DFT results

- amorphous Ga2O3, Ga atom (neighbours O at 1.85, 1.86, 1.87 and 1.96 Å; nearest metal Ga at 3.03 Å; 2.27 Å from the defect) at an O vacancy (charge +1; the missing O was bonded to 3 Ga; nearest metals Ga at 1.7 Å, Ga at 2.3 Å, Ga at 3.1 Å, Ga at 3.3 Å and Ga at 3.6 Å): HSE06 on r2SCAN geometries (remark: a learned potential made the glass; this form is never the stable one in HSE06) l = 0 component of the spin population in the atom's PAW augmentation sphere 0.000 electrons, p-electron spin moment of the atom within its PAW sphere 0.003 electrons, d contribution to the atomic spin moment inside the PAW sphere 0.006 electrons
- low-density amorphous InGaZnO$_4$ (5.24 g/cm³), In atom (neighbours O at 2.03, 2.05, 2.08, 2.11 and 2.54 Å; nearest metal Zn at 3.05 Å; 3.33 Å from the defect) at an O vacancy (charge +1; the missing O was bonded to 3 In and 1 Zn; nearest metals In at 1.6 Å, In at 2.0 Å, In at 2.8 Å, Zn at 2.8 Å and Zn at 3.3 Å): r2SCAN meta-GGA (remark: a learned potential made the glass; this form is never the stable one in HSE06) l = 0 component of the spin population in the atom's PAW augmentation sphere 0.002 electrons, p-electron spin moment of the atom within its PAW sphere 0.001 electrons, d contribution to the atomic spin moment inside the PAW sphere 0.001 electrons
- amorphous indium gallium zinc oxide with an atomic ratio of In:Ga:Zn = 1:1:2, O atom (neighbours Zn at 1.95 Å (which has 4 O), Zn at 2.02 Å (5 O), Zn at 2.11 Å (3 O), In at 2.36 Å (6 O); 3.53 Å from the defect) at an O vacancy holding one H (charge 0; as H on metal; the missing O was bonded to 1 Ga and 2 Zn; nearest metals Ga at 1.8 Å, Zn at 2.1 Å, Zn at 2.7 Å, Zn at 2.8 Å and Zn at 3.7 Å): HSE06 on r2SCAN geometries (remark: a learned potential made the glass; it may ionize in a larger cell; this form is never the stable one in HSE06) l = 0 component of the spin population in the atom's PAW augmentation sphere 0.012 electrons, p-electron spin moment of the atom within its PAW sphere 0.049 electrons
- amorphous oxide of In and Ga in the atomic ratio 1:1, In atom (neighbours O at 2.12, 2.13, 2.18, 2.19 and 2.29 Å; nearest metal Ga at 3.06 Å; 5.94 Å from the defect) at an O vacancy holding one H (charge 0; as H on metal; the missing O was bonded to 3 In; nearest metals In at 1.9 Å, In at 2.1 Å, Ga at 3.2 Å, In at 3.3 Å and In at 3.5 Å): r2SCAN meta-GGA (remark: a learned potential made the glass; it may ionize in a larger cell; this form is never the stable one in HSE06) l = 0 component of the spin population in the atom's PAW augmentation sphere 0.004 electrons, p-electron spin moment of the atom within its PAW sphere 0.000 electrons, d contribution to the atomic spin moment inside the PAW sphere 0.000 electrons